r²SCAN gives Cu substituting for Ni at the coincidence interface of NiAl(110) with O-terminated α-quartz SiO2(0001) (one solute atom per 1.74 nm², matched at 15:8 surface cells, rotated by 30°, SiO2 strained by 2.9% and 0.8%) (remark: not checked against measurements; an idealized interface, with no sites tried inside the SiO2; the partner has distorted; the conductor would break within itself first; the fracture surfaces are metastable; the bare oxygen-rich face may have a lower form) a free-surface segregation energy from a substitutional site in bulk NiAl (negative if bound) (solute on the NiAl fracture surface) of -1.00 eV.